Compound, Case, Functional, Remark, Result
amorphous Al2O3 with 7.2 OH per nm², "Mo(C6H6)2 adsorbed on a full inhibitor layer of bis(dimethylamino)dimethylsilane (bound by SiMe2(NMe2)2 + H* → SiC4H12N* + C2H7N; 1.8 per nm²), 1.11 nm² cell, gas at 10 Pa", transition-state theory on optB88-vdW//r2SCAN+rVV10, not checked against measurements; a structure isn't fully relaxed; one patch of a glass that a learned potential made; the slab has a lower form; with estimated vibrations, "log10 of the equilibrium fractional coverage of the molecular (non-dissociated) precursor state at 250 °C, ignoring its reactions -5.6"
clean (110) facet of W, "MoO2Cl2 adsorbed, 1.13 nm² cell, gas at 10 Pa", transition-state theory on r2SCAN+rVV10, the adsorbed molecule has a nearly broken bond, "log10 of the equilibrium fractional coverage of the molecular (non-dissociated) precursor state at 250 °C, ignoring its reactions 0.0"
"methylated amorphous SiO2 (a model of SiOCH), with 2.8 Si-CH3 and 1.4 OH per nm²", "pyrrole adsorbed, 1.45 nm² cell, gas at 10 Pa", transition-state theory on HSE06-D3(BJ)//r2SCAN+rVV10, not checked against measurements; one patch of a glass that a learned potential made; the slab may have a lower form, "log10 of the equilibrium fractional coverage of the molecular (non-dissociated) precursor state at 250 °C, ignoring its reactions -5.6"
amorphous Si3N4 surface with 4.3 NH2 nm⁻² and 4.3 NH nm⁻², "bis(ethylcyclopentadienyl)ruthenium adsorbed on a full inhibitor layer of dichlorodimethylsilane (bound by SiMe2Cl2 + H* → SiC2H6Cl* + HCl; 2.6 per nm²), 1.16 nm² cell, gas at 10 Pa", transition-state theory on HSE06-D3(BJ)//r2SCAN+rVV10, not checked against measurements; one patch of a glass that a learned potential made; the slab has a lower form; with estimated vibrations, "log10 of the equilibrium fractional coverage of the molecular (non-dissociated) precursor state at 250 °C, ignoring its reactions -6.6"
H–Si(110) (every top-layer Si singly H-terminated), "(dimethylamino)trimethylsilane adsorbed, 1.25 nm² cell, gas at 10 Pa", transition-state theory on ωB97M-V//r2SCAN+rVV10, not checked against measurements, "log10 of the equilibrium fractional coverage of the molecular (non-dissociated) precursor state at 250 °C, ignoring its reactions -8.4"
clean (0001) facet of Ru, "(cyclopentadienyl)tris(dimethylamido)hafnium adsorbed on a full inhibitor layer of butylamine (bound by BuNH2 → C4H10N* + ½ H2; 2.5 per nm²), less one molecule per cell,, 1.57 nm² cell, gas at 10 Pa", transition-state theory on optB88-vdW//r2SCAN+rVV10, not checked against measurements; with estimated vibrations, "log10 of the equilibrium fractional coverage of the molecular (non-dissociated) precursor state at 250 °C, ignoring its reactions -1.2"
amorphous HfO2 film surface with an areal OH density of 6.7/nm², "HfCl4 adsorbed on a full inhibitor layer of methanesulfonic acid (bound by MeSO3H + OH* → CH3SO3* + H2O; 4.2 per nm²), less one molecule per cell,, 1.19 nm² cell, gas at 10 Pa", transition-state theory on r2SCAN+rVV10, not checked against measurements; one patch of a glass that a learned potential made; the reference layer relaxed to a lower form; with estimated vibrations, "log10 of the equilibrium fractional coverage of the molecular (non-dissociated) precursor state at 250 °C, ignoring its reactions -1.8"
"hydroxylated m-ZrO2(-111), bridging OH coverage 4.5 nm⁻²", "MoO2Cl2 adsorbed on a full inhibitor layer of butylphosphonic acid (bound by BuPO3H2 + OH* → PC4H10O3* + H2O; 4.5 per nm²), 1.33 nm² cell, gas at 10 Pa", transition-state theory on ωB97M-V//r2SCAN+rVV10, not checked against measurements; the reference layer relaxed to a lower form; with estimated vibrations, "log10 of the equilibrium fractional coverage of the molecular (non-dissociated) precursor state at 400 °C, ignoring its reactions -9.2"
clean TiN (100) facet, "(2,4-dimethylpentadienyl)(ethylcyclopentadienyl)ruthenium adsorbed on a full inhibitor layer of acetic acid (bound by AcOH → C2H3O2* + ½ H2; 5.6 per nm²), less one molecule per cell,, 1.78 nm² cell, gas at 10 Pa", transition-state theory on optB88-vdW//r2SCAN+rVV10, not checked against measurements; with estimated vibrations, "log10 of the equilibrium fractional coverage of the molecular (non-dissociated) precursor state at 250 °C, ignoring its reactions -1.9"
amorphous MoO3 with 4.1 OH/nm² (model of the native oxide on Mo), "tetrakis(dimethylamido)hafnium adsorbed on a full inhibitor layer of aniline (bound by aniline + OH* → C6H6N* + H2O; 2.7 per nm²), less one molecule per cell,, 1.46 nm² cell, gas at 10 Pa", transition-state theory on optB88-vdW//r2SCAN+rVV10, not checked against measurements; one patch of a glass that a learned potential made; with estimated vibrations, "log10 of the equilibrium fractional coverage of the molecular (non-dissociated) precursor state at 250 °C, ignoring its reactions 0.0"
amorphous TiO2 film surface with an areal OH density of 4.1/nm², "tetrakis(dimethylamido)titanium adsorbed on a full inhibitor layer of bis(dimethylamino)dimethylsilane (bound by SiMe2(NMe2)2 + H* → SiC4H12N* + C2H7N; 2.0 per nm²), 1.46 nm² cell, gas at 10 Pa", transition-state theory on r2SCAN+rVV10, not checked against measurements; one patch of a glass that a learned potential made; with estimated vibrations, "log10 of the equilibrium fractional coverage of the molecular (non-dissociated) precursor state at 250 °C, ignoring its reactions -7.3"
clean (111) facet of Ir, "MoO2Cl2 adsorbed, 1.02 nm² cell, gas at 10 Pa", transition-state theory on optB88-vdW//r2SCAN+rVV10, not checked against measurements; the adsorbed molecule has a nearly broken bond, "log10 of the equilibrium fractional coverage of the molecular (non-dissociated) precursor state at 250 °C, ignoring its reactions 0.0"